crystal & system & method & remark & Bader charge of O (ground state) [e] & Bader charge of O (with the core hole, counting its charge) [e] & adsorbate's gain of Bader electrons with the core hole (which overstates the charge transfer) \\
\hline
α-cristobalite SiO$_{2}$(101) with 4.9 Q³ silanols/nm² & O atom (in Cl3H2HfO3Zr; bonded to H, Zr and Hf) of the adsorbed product of the step Zr-O-H* + HfCl4 → Zr-O-HfCl3* + HCl (earlier: ZrCl4 binds at O-H and loses Cl as HCl, then H2O replaces the grafted group's Cl with OH, releasing HCl (three times)), surface coverage 0.61 nm⁻² & r2SCAN on r2SCAN+rVV10 geometries & the product may have lower forms & -1.32 & -0.83 & 0.14 \\